DFT results

Within rev-vdW-DF2, the band of the N-C stretch of CH3 bonded to N (mixed with the N-C stretch of CH2 bonded to C and N; the higher in wavenumber of 2 such; one mode per cell) at the reacting site before the step O-H* + O-Hf(NEtMe)3* → (O)2Hf(NEtMe)2* + HNEtMe (earlier: Hf(NEtMe)4 binds at O-H and loses NEtMe as HNEtMe) on amorphous SiO2 with 4.1 OH per nm² (1.5 nm² cell) (remark: such values missed their lab check in r2SCAN+rVV10; one small patch, and a learned potential made the glass) is found to have a harmonic frequency of 1104 cm⁻¹.